Simulation summary

Calculations on an inhibitor layer of (dimethylamino)trimethylsilane (bound by SiMe3(NMe2) → SiC5H14N* + ½ H2) on bare Pt(111) surface (1.67 nm² of surface per supercell) with RPBE//r2SCAN+rVV10 (remark: r2SCAN+rVV10 missed its lab check on layers' densities and losses) yield a mean reaction energy of the molecules added between 0 and 0.6 per nm² of 0.71 eV, a mean reaction energy of the molecules added between 0.6 and 1.2 per nm² of 0.98 eV, a mean reaction energy of the molecules added between 1.2 and 1.8 per nm² of 1.21 eV and a mean reaction energy of the molecules added between 1.8 and 2.4 per nm² of 2.21 eV.

Calculations on an inhibitor layer of butanethiol (bound by BuSH + OH* → C4H9S* + H2O) on amorphous Ta2O5 with 4.7×10¹⁴ OH/cm² (1.27 nm² of surface per supercell) with ωB97M-V//r2SCAN+rVV10 (remark: r2SCAN+rVV10 missed its lab check on layers' densities and losses; one patch of a glass that a learned potential made; the full layer is unfavourable at 200 °C and 100 Pa; the slab has a lower form) yield a mean reaction energy of the molecules added between 2.4 and 3.1 per nm² of 0.07 eV and a mean reaction energy of the molecules added between 3.1 and 3.9 per nm² of 0.35 eV.

With RPBE//r2SCAN+rVV10, we obtain for an inhibitor layer of trimethylamine (bound by NMe3 → C3H8N* + ½ H2) on bare Ru(0001) (1.57 nm² cell) (remark: r2SCAN+rVV10 missed its lab check on layers' densities and losses) a mean reaction energy of the molecules added between 0 and 0.6 per nm² of 0.21 eV, a mean reaction energy of the molecules added between 0.6 and 1.3 per nm² of 0.39 eV, a mean reaction energy of the molecules added between 1.3 and 1.9 per nm² of 0.50 eV, a mean reaction energy of the molecules added between 1.9 and 2.5 per nm² of 0.78 eV and a mean reaction energy of the molecules added between 2.5 and 3.2 per nm² of 1.57 eV.

Calculations on an inhibitor layer of hexanethiol (bound by HexSH → C6H13S* + ½ H2) on bare W(110) (1.48 nm² cell) with rev-vdW-DF2//r2SCAN+rVV10 (remark: r2SCAN+rVV10 missed its lab check on layers' densities and losses) yield a mean reaction energy of the molecules added between 4 and 4.7 per nm² of -2.31 eV, a mean reaction energy of the molecules added between 4.7 and 5.4 per nm² of -1.86 eV, a mean reaction energy of the molecules added between 5.4 and 6.1 per nm² of -2.00 eV and a mean reaction energy of the molecules added between 6.1 and 6.7 per nm² of 0.64 eV.

Calculations on an ordered monolayer of the sulfonic acid C8H18O3S (R-SO3H → RSO3* + H*, R = octyl, H* on a surface anion) on bare (001) surface of the monoclinic polymorph of HfO2 with BEEF-vdW on rev-vdW-DF2 geometries (remark: not checked against measurements; a small difference, which magnifies errors; at one density or more, includes a rearrangement of the surface) yield a differential reaction energy per molecule from 2.53 to 3.79 molecules/nm² (negative = favorable) of -2.0 eV.

With ωB97M-V//r2SCAN+rVV10, we obtain for an inhibitor layer of acetic acid (bound by AcOH + OH* → C2H3O2* + H2O) on hydroxylated m-ZrO2(-111) with 4.5 × 10¹⁴ bridging OH/cm² (1.33 nm² of surface per supercell) (remark: r2SCAN+rVV10 missed its lab check on layers' densities and losses) a mean reaction energy of the molecules added between 0 and 0.8 per nm² of -1.16 eV, a mean reaction energy of the molecules added between 0.8 and 1.5 per nm² of -1.19 eV, a mean reaction energy of the molecules added between 1.5 and 2.3 per nm² of -1.22 eV, a mean reaction energy of the molecules added between 2.3 and 3 per nm² of -0.59 eV, a mean reaction energy of the molecules added between 3 and 3.8 per nm² of -0.79 eV and a mean reaction energy of the molecules added between 3.8 and 4.5 per nm² of -0.36 eV.

Calculations on an inhibitor layer of acetylacetone (enol) (bound by Hacac → C5H7O2* + ½ H2) on bare Mo(110) surface (1.54 nm² of surface per supercell) with r2SCAN+rVV10 (remark: this method missed its lab check on layers' densities and losses; this form may be reached only by further steps) yield a mean reaction energy of the molecules added between 0 and 0.7 per nm² of -3.29 eV, a mean reaction energy of the molecules added between 0.7 and 1.3 per nm² of -3.33 eV, a mean reaction energy of the molecules added between 1.3 and 2 per nm² of -3.33 eV, a mean reaction energy of the molecules added between 2 and 2.6 per nm² of -2.66 eV, a mean reaction energy of the molecules added between 2.6 and 3.3 per nm² of -1.35 eV and a mean reaction energy of the molecules added between 3.3 and 3.9 per nm² of -0.04 eV.

Calculations on an ordered monolayer of the aminosilane C12H29NSi (O-H* + R-SiMe2(NMe2) → O-SiMe2R* + HNMe2, R = octyl) on α-Al2O3(0001) hydroxylated to 15.3 bridge-bonded OH per nm² with r2SCAN+rVV10 on rev-vdW-DF2 geometries (remark: not checked against measurements; a small difference, which magnifies errors) yield a differential reaction energy per molecule from 2.04 to 2.56 molecules/nm² (negative = favorable) of -0.9 eV and a differential reaction energy per molecule from 2.56 to 3.41 molecules/nm² (negative = favorable) of 2.4 eV.

With ωB97M-V//r2SCAN+rVV10, we obtain for an inhibitor layer of aniline (bound by aniline + F* → C6H6N* + HF) on SiO2 (amorphous, 4.1 surface F per nm²) (1.45 nm² of surface per supercell) (remark: r2SCAN+rVV10 missed its lab check on layers' densities and losses; one patch of a glass that a learned potential made; the full layer is unfavourable at 200 °C and 100 Pa; the slab has a lower form; this layer may not form) a mean reaction energy of the molecules added between 2.8 and 3.4 per nm² of 0.36 eV and a mean reaction energy of the molecules added between 3.4 and 4.1 per nm² of 0.91 eV.

Calculations on an ordered monolayer of the thiol C10H5F17S (R-SH → RS* + ½ H2, R = 1H,1H,2H,2H-perfluorodecyl) on bare Au(111) with BEEF-vdW on rev-vdW-DF2 geometries (remark: not checked against measurements; without the metal adatoms that real thiolates bind; without the herringbone reconstruction; a small difference, which magnifies errors) yield a differential reaction energy per molecule from 2.29 to 2.75 molecules/nm² (negative = favorable) of -0.9 eV and a differential reaction energy per molecule from 2.75 to 3.43 molecules/nm² (negative = favorable) of -1.4 eV.

With r2SCAN+rVV10, we obtain for an inhibitor layer of (dimethylamino)trimethylsilane (bound by SiMe3(NMe2) → SiC5H14N* + ½ H2) on bare Co(0001) (1.47 nm² cell) (remark: this method missed its lab check on layers' densities and losses) a mean reaction energy of the molecules added between 0 and 0.7 per nm² of -0.89 eV, a mean reaction energy of the molecules added between 0.7 and 1.4 per nm² of -0.64 eV, a mean reaction energy of the molecules added between 1.4 and 2 per nm² of -0.63 eV and a mean reaction energy of the molecules added between 2 and 2.7 per nm² of 0.36 eV.

With optB88-vdW//r2SCAN+rVV10, we obtain for an inhibitor layer of butanal (bound by butanal + H* → C4H9O*) on Si(100)-(2×1), with one H on each dimer atom (1.18 nm² cell) (remark: r2SCAN+rVV10 missed its lab check on layers' densities and losses; this layer may not form) a mean reaction energy of the molecules added between 0 and 0.8 per nm² of -1.88 eV, a mean reaction energy of the molecules added between 0.8 and 1.7 per nm² of -1.92 eV, a mean reaction energy of the molecules added between 1.7 and 2.5 per nm² of -1.96 eV, a mean reaction energy of the molecules added between 2.5 and 3.4 per nm² of -2.13 eV, a mean reaction energy of the molecules added between 3.4 and 4.2 per nm² of -1.89 eV and a mean reaction energy of the molecules added between 4.2 and 5.1 per nm² of -2.15 eV.

Calculations on an inhibitor layer of butanethiol (bound by BuSH → C4H9S* + ½ H2) on bare TiN(100) (1.78 nm² cell) with rev-vdW-DF2//r2SCAN+rVV10 (remark: r2SCAN+rVV10 missed its lab check on layers' densities and losses; its electronic state is in doubt) yield a mean reaction energy of the molecules added between 3.9 and 4.5 per nm² of -1.40 eV, a mean reaction energy of the molecules added between 4.5 and 5 per nm² of -1.25 eV, a mean reaction energy of the molecules added between 5 and 5.6 per nm² of -0.77 eV and a mean reaction energy of the molecules added between 5.6 and 6.2 per nm² of -0.04 eV.

Calculations on an ordered monolayer of the thiol C10H5F17S (R-SH → RS* + ½ H2, R = 1H,1H,2H,2H-perfluorodecyl) on pristine Ag(111) with rev-vdW-DF2 (remark: not checked against measurements; without the metal adatoms that real thiolates bind; a small difference, which magnifies errors) yield a differential reaction energy per molecule from 2.32 to 2.78 molecules/nm² (negative = favorable) of -1.2 eV and a differential reaction energy per molecule from 2.78 to 3.47 molecules/nm² (negative = favorable) of -1.4 eV.

With rev-vdW-DF2//r2SCAN+rVV10, we obtain for an inhibitor layer of pivalic acid (bound by tBuCOOH → C5H9O2* + ½ H2) on bare Cu(111) surface (1.48 nm² of surface per supercell) (remark: r2SCAN+rVV10 missed its lab check on layers' densities and losses) a mean reaction energy of the molecules added between 0 and 0.7 per nm² of -0.63 eV, a mean reaction energy of the molecules added between 0.7 and 1.3 per nm² of -0.68 eV, a mean reaction energy of the molecules added between 1.3 and 2 per nm² of -0.76 eV, a mean reaction energy of the molecules added between 2 and 2.7 per nm² of -0.87 eV, a mean reaction energy of the molecules added between 2.7 and 3.4 per nm² of -0.37 eV and a mean reaction energy of the molecules added between 3.4 and 4 per nm² of 0.77 eV.

Calculations on an inhibitor layer of acetic acid (bound by AcOH + OH* → C2H3O2* + H2O) on Cu2O(100) with a bridging OH density of 5.6 nm⁻², as a model of the native oxide on Cu (1.43 nm² of surface per supercell) with r2SCAN+rVV10 (remark: this method missed its lab check on layers' densities and losses) yield a mean reaction energy of the molecules added between 4.2 and 4.9 per nm² of -0.24 eV and a mean reaction energy of the molecules added between 4.9 and 5.6 per nm² of -0.08 eV.